Ba1 Cu2 Se3 [P2₁/m] was studied in HSE06, where its theoretical band gap equals 0.0 eV.